With r²SCAN+rVV10, we obtain for trigonal BaMg2As2 (0001) deposited on SiC (110) [F-43m] a work of separation of 1.34 J/m², a shortest distance across of 2.08 Å and an interface dipole of -2.54 eV.

With r²SCAN+rVV10, we obtain for Ta(110) on Ti-ended Ti2SC(0001) (211 MAX structure) a work of separation of 4.42 J/m², a work of adhesion (at most twice the metal's surface energy) of 4.42 J/m², a contact angle of 57.0 degrees and a spacing of 2.52 Å.

Calculations on Pbcm CaNb2O4(011) on C2/c BiVO4(110) with r²SCAN+rVV10 yield a work of separation of 1.82 J/m², a shortest distance across of 2.11 Å and an interface dipole of -0.131 eV.

Calculations on the WO3 (001)/Os (0001) interface with r²SCAN+rVV10 (remark: this method failed a lab check: a work of adhesion's change between two substrates) yield a work of separation of 0.890 J/m², a work of adhesion (at most twice the metal's surface energy) of 0.893 J/m² and a contact angle of 139 degrees.